Compound & Symmetry & Functional & Powder-averaged static d [pm/V] & Largest static d for like polarisations [pm/V] \\
\hline
rhombohedral KTlNb$_{2}$O$_{6}$ & #160 & r²SCAN, static, by perturbation theory & 17.43 & 22.77 \\
rhombohedral ScSbO$_{3}$ & #160 & r²SCAN, static, by perturbation theory & 5.29 & 6.97 \\
BaSbS2F & P21 & r²SCAN, static, by perturbation theory & 18.16 & 39.79 \\
rhombohedral KBeB$_{3}$O$_{6}$ & #146 & r²SCAN, static, by perturbation theory & 1.09 & 1.57 \\
monoclinic Li$_{2}$TlBi$_{3}$F$_{16}$ & #3 & r²SCAN, static, by perturbation theory & 8.36 & 14.06 \\
rhombohedral Ca$_{2}$ZrTiO$_{6}$ & #146 & r²SCAN, static, by perturbation theory & 5.43 & 10.83 \\
rhombohedral RbPbF$_{3}$ & #161 & r²SCAN, static, by perturbation theory & 1.22 & 2.32 \\
K2LiNbO4 & P21 & r²SCAN, static, by perturbation theory & 1.95 & 2.74 \\
monoclinic Li$_{2}$TiGe$_{2}$B$_{2}$O$_{10}$ & #5 & r²SCAN, static, by perturbation theory & 3.18 & 4.69 \\
InAl3As4 & I-42m & r²SCAN, static, by perturbation theory & 34.13 & 46.62 \\
rhombohedral RbTaO$_{3}$ & #160 & r²SCAN, static, by perturbation theory & 9.51 & 12.29 \\